Simulation summary

In2Ga4P3Sb3 (Pmm2), neutral Ga vacancy (next to 4 P), 24-atom cell by r2SCAN -> density of states within about 0.4 eV of the Fermi level 0.224 states/eV per atom
TaWTeS3, atomically thin sheet by LDA -> density of states within about 0.4 eV of the Fermi level 0.487 states/eV per atom